Computed values

Formula	Space group	Functional	Formation energy [eV/atom]
CuInSn$_2$O$_6$	R3, rhombohedral	MACE-MPA-0 (machine-learned potential)	-1.50